Computed values

| Formula | System | Method | Shortest oxygen–molybdenum distance, from the molecule to the surface [Å] | Elevation of the precursor's Mo above the highest non-hydrogen atom of the undisturbed layer [Å] | q_Bader of the adsorbed molecule [e] |
|---|---|---|---|---|---|
| pristine Mo(110) | Mo(CO)6 adsorbed on a full inhibitor layer of trimethoxy(phenyl)silane (bound by SiPh(OMe)3 → SiC9H13O3* + ½ H2; 1.3 per nm²), slab cell with a surface area of 1.54 nm² | r2SCAN+rVV10 | 2.22 | 0.2 | -0.31 |